Computed values

Task: estimate the PBE-D4 result for Cu-[B]-OFF zeolite with 4 Ge.
Answer: N2 binding strength 82.9 kJ/mol, CO2 binding strength 46.2 kJ/mol, density 1.96 g/cm³ and limiting pore diameter 5.8 Å